At the PBEsol on r²SCAN+rVV10 geometries level, a free-standing (001) film of 4 cation layers cut from tetragonal (P42/nmc) HfO2 (indexed on a 3.6 × 3.6 × 5.2 Å cell, bare) (remark: not checked against measurements) shows a ΔE_bulk of the parent phase relative to the m-phase (P21/c) of 134.8 meV per cation.

At the LDA on r²SCAN+rVV10 geometries level, a free-standing (101) film of 5 cation layers cut from polar orthorhombic (Pca21) Hf0.5Zr0.5O2 (polar axis c, Hf and Zr in alternate planes, bare) (remark: not checked against measurements) shows a ΔE_bulk of the parent phase relative to the m-phase (P21/c) of 43.3 meV per cation.